Within DD-PBE0 on HSE06 geometries, a vacancy of Ge next to a vacancy of Si in zinc-blende SiGe (space group F-43m) (an ordered alloy, charge -1, spin 1/2, about C1 symmetry) (remark: the ground state is unsure; sensitive to the k-mesh) is found to have a N↑ − N↓ summed over all Ge atoms of 0.61 electrons and a N↑ − N↓ summed over all Si atoms of 0.39 electrons.
Within hybrid DFT (HSE06), Ge on Si's site next to interstitial O in α-quartz SiO2 (space group P3221) (charge +2, spin 1, about C1 symmetry) is found to have a N↑ − N↓ summed over all Ge atoms of 0.00 electrons, a N↑ − N↓ summed over all O atoms of 1.98 electrons and a N↑ − N↓ summed over all Si atoms of 0.02 electrons.
A N atom occupying an O lattice site in quartz-type GeO2 (charge +1, spin 1, about C1 symmetry) was studied in hybrid DFT (HSE06) (remark: a lower, rearranged state exists), where its N↑ − N↓ summed over all Ge atoms equals -0.01 electrons, its N↑ − N↓ summed over all N atoms equals 1.84 electrons and its N↑ − N↓ summed over all O atoms equals 0.17 electrons.